WC gives AlFeLa2O6 in #123 (at 6 gigapascals) a D(E) averaged from about 0.2 eV below to about 0.2 eV above EF of 0.258 states/eV per atom and a spin polarization near EF of -57.03 %. LDA predicts that CoS3Sn in #161 (spin-restricted) has a D(E) averaged from about 0.2 eV below to about 0.2 eV above EF of 0.538 states/eV per atom. WC gives NaTl-type AlLi a D(E) averaged from about 0.2 eV below to about 0.2 eV above EF of 0.171 states/eV per atom and an average Fermi velocity of 5.626 10⁵ m/s. PBEsol gives ordered CrZr0.5Ti0.5N2 in #25 a D(E) averaged from about 0.2 eV below to about 0.2 eV above EF of 0.262 states/eV per atom, a spin polarization near EF of -52.77 % and a highest spin moment of any atom of 2.244 μB. WC predicts that Hg3SeTe2 in P-3m1 (at 1 GPa) (remark: doubtful) has a D(E) averaged from about 0.2 eV below to about 0.2 eV above EF of 0.530 states/eV per atom. optB88-vdW predicts that As2Cu2Sr in #164 (ε_biax = -2.4% in the (0001) plane) has a D(E) averaged from about 0.2 eV below to about 0.2 eV above EF of 0.552 states/eV per atom. PBE gives CuSn2 in #139 a D(E) averaged from about 0.2 eV below to about 0.2 eV above EF of 0.406 states/eV per atom and an average Fermi velocity of 9.318 10⁵ m/s. GFN1-xTB (tight binding) predicts that S2SeTi3 in #187 (-1% axial strain in the [0001] direction) has a D(E) averaged from about 0.2 eV below to about 0.2 eV above EF of 2.626 states/eV per atom, an elastic strain energy of 1.469 meV atom⁻¹ and a stress along the uniaxial loading direction (positive for tension) of -1.194 GPa. PBEsol predicts that Au2COPb in #38 (remark: doubtful) has a D(E) averaged from about 0.2 eV below to about 0.2 eV above EF of 0.327 states/eV per atom. vdW-DF-cx gives BaCaNb2O6 in Fm-3m a D(E) averaged from about 0.2 eV below to about 0.2 eV above EF of 0.252 states/eV per atom, a VRH shear modulus G of 91.01 GPa, a Young's modulus (Voigt–Reuss–Hill average) of 235.1 GPa, a C11 of 373.7 GPa, a C12 of 94.80 GPa and a C44 of 67.95 GPa. PW91 predicts that Hf5C2N3 in I4/mmm has a D(E) averaged from about 0.2 eV below to about 0.2 eV above EF of 0.231 states/eV per atom. PBEsol+D3(BJ) gives ordered Na0.5Li0.5Te in #194 (ε_biax = +0.75% in the (0001) plane) (remark: doubtful) a D(E) averaged from about 0.2 eV below to about 0.2 eV above EF of 0.055 states/eV per atom.